Calculated properties

Ru6CoCuAl8 (P4/mmm), Fe substituting for Co, 1 in 4 / PBEsol (remark: doubtful) / net spin moment of the cell 3.571 μB